Simulation summary

With r²SCAN molecular dynamics, we obtain for the recoil ejection of Zn from the surface of bare zinc-blende ZnS(110) (single recoil event of 7.413 eV, Zn knocked outward at 0° to the surface normal, starting 0.56 Å below the highest atom, 3 Zn-S bonds to the substrate, 1.22 nm² supercell at 0 K) an elevation of Zn relative to its starting height at an elapsed time of 12.76 fs of 0.59 Å, an elevation of Zn relative to its starting height at an elapsed time of 23.02 fs of 1.04 Å, an elevation of Zn relative to its starting height at an elapsed time of 36.45 fs of 1.57 Å, an elevation of Zn relative to its starting height at an elapsed time of 49.23 fs of 2.01 Å, an elevation of Zn relative to its starting height at an elapsed time of 67.81 fs of 2.53 Å and an elevation of Zn relative to its starting height at an elapsed time of 91.54 fs of 3.03 Å.